Calculated properties

Task: estimate the GAM result for Ti substituting for Sc in ScInF4 (P-1) (1 in 6).
Answer: net spin magnetization integrated over the cell 0.999 μ_B and maximum site-projected spin moment 0.911 μ_B

Task: estimate the r2SCAN result for a (100)-oriented SnMgSr surface (#62) (4.0 Å film).
Answer: computed energy band gap 0.0 eV

Task: estimate the HSE06 result for NbTi5 (#38).
Answer: DOS within ~0.2 eV of E_F 0.714 states/eV per atom

Task: estimate the HSE06 result for a neutral missing niobium atom (site 2 of 3) in Nb3Zr3C2N4 (#99) (48-atom cell).
Answer: DOS within ~0.4 eV of E_F 0.243 states/eV per atom

Q: What does rVV10 give for a two-dimensional crystal of Mo2S2SeTe (#6) (1 layer)?
A: The formation energy is -0.6 eV atom⁻¹.

Q: What does HSEsol give for Mn substituting for Sb in LaYSbTe (R3m) (1 in 7)?
A: The DOS within ~0.4 eV of E_F is 0.394 states/eV per atom.

Task: estimate the PBEsol result for the (11-20) surface of CsPbTlCl6 (P312) (14.4 Å film).
Answer: E_vac − E_CBM 4.9 eV

Q: What does rVV10 give for an arsenic dopant on a tellurium site (4-fold site) in TaTe2Br2 (#12) (1 in 16)?
A: The substitutional energy is 0.0 eV.

Task: estimate the MACE-MPA-0 (machine-learned potential) result for a (0001)-oriented Zn4AgAu2 surface (#166) (6.9 Å film).
Answer: surface energy 0.7 J m⁻²

Q: What does HSEsol give for a (001)-oriented NiMoP surface (#62) (10.4 Å film)?
A: The workfunction is 4.1 eV.

Task: estimate the PBEsol result for a (110)-oriented PtY5Te4 surface (#139) (8.9 Å film).
Answer: workfunction 3.2 eV

Task: estimate the r2SCAN result for a (010)-oriented AgPdS4 surface (#13) (3.9 Å film).
Answer: workfunction 5.3 eV

Task: estimate the r2SCAN result for a neutral silicon-on-platinum antisite defect (site 4 of 4) in Pd3Pt4TiSi8 (#6) (32-atom cell).
Answer: DOS within ~0.4 eV of E_F 0.358 states/eV per atom

Q: What does HSE06 give for a (110)-oriented Ga3RhSc4 surface (#123) (4.7 Å film)?
A: The workfunction is 3.8 eV.

Task: estimate the PET-MAD-S 1.6+D3(BJ) (machine-learned potential) result for a neutral arsenic-on-silicon antisite defect in Si3As4 (#215) (28-atom cell, As-rich).
Answer: E_form 0.7 eV

Q: What does r2SCAN give for P substituting for S (next to 1 Co and 3 Cr) in Cr4CoGaS8 (F-43m) (1 in 32)?
A: The net spin magnetization integrated over the cell is 57 μ_B and the maximum site-projected spin moment is 2.949 μ_B.

Task: estimate the PBEsol result for a neutral Bi vacancy (site 2 of 2) in ZrPd12Bi3 (P4/mmm) (32-atom cell).
Answer: DOS within ~0.4 eV of E_F 0.500 states/eV per atom

Q: What does BEEF-vdW give for Ni2Co3Rh2Ir (#12) (remark: doubtful: it includes the strain energy of another functional's geometry)?
A: The enthalpy of mixing ΔH_mix from the I4/mmm end members IrRh2Ni5 and IrRh2Co5 is -4.997 meV/atom.

Task: estimate the r2SCAN result for NaICl2 (#194).
Answer: volume per atom 32 Å³ per atom

Q: What does r2SCAN+rVV10 give for a (110)-oriented AgIr2Mg3 surface (#123) (4.5 Å film)?
A: The surface energy is 1.6 J m⁻².

Task: estimate the SG4 result for a neutral gallium-on-zirconium antisite defect (site 1 of 2) in ordered Zr3Ga0.5Al0.5 (#187) (48-atom cell).
Answer: DOS within ~0.4 eV of E_F 0.908 states/eV per atom

Q: What does HSE06 give for a lead dopant on a silver site in GaHg2AgS4 (#121) (1 in 4)?
A: The computed largest energy gap near the Fermi level is 0.776 eV and the computed E_LUMO − E_HOMO is 0.000 eV.

Q: What does BLYP give for Zr3N2 (#167) (remark: doubtful: it includes the strain energy of another functional's geometry)?
A: The formation energy is -1.6 eV atom⁻¹.

Task: estimate the GLLB-SC result for a (11-20)-oriented Zn2CdSe3 surface (#156) (8.2 Å film).
Answer: computed E_g (direct) 2.949 eV

Task: estimate the HISS result for the (100) surface of MnCo5Ga2 (I4/mmm) (10.0 Å film) (remark: doubtful).
Answer: workfunction 4.4 eV

Q: What does r2SCAN give for a gallium dopant on an aluminum site (4-fold site) in SnAl5Ba5 (#187) (1 in 20)?
A: The substitutional energy is -0.3 eV.

Task: estimate the PBEsol result for a sulfur dopant on a nitrogen site (next to 4 Cr, 1 Mo and 1 Ta) in CrMo2TaN2 (#99) (1 in 8).
Answer: DOS within ~0.4 eV of E_F 0.519 states/eV per atom, degree of spin polarisation around E_F 27.74 %, net spin magnetization integrated over the cell 7.218 μ_B and maximum site-projected spin moment 1.839 μ_B

Q: What does SCAN+rVV10 give for a (100)-oriented CoPS surface (#31) (13.4 Å film) (remark: doubtful: it includes the strain energy of another functional's geometry)?
A: The surface energy is 2.0 J m⁻².

Task: estimate the HSE06 result for the (110) surface of Mg2STe (I-42d) (6.4 Å film).
Answer: surface energy 0.5 J m⁻²

Q: What does PBEsol give for a (001)-oriented α-Al surface (12.0 Å film)?
A: The workfunction is 4.3 eV.
When the (001) surface of Al (Fm-3m) is measured, the work function is 4.41 eV (fcc, (001) face).

Task: estimate the PBEsol result for a (101)-oriented Zn2La3Sr surface (#123) (10.9 Å film).
Answer: DOS within ~0.2 eV of E_F 1.390 states/eV per atom

Q: What does HSE06 give for an indium dopant on a silver site (next to 6 Ag, 2 Ba and 4 Zn) in Zn5Ag7Ba (#8) (1 in 14)?
A: The DOS within ~0.4 eV of E_F is 0.298 states/eV per atom.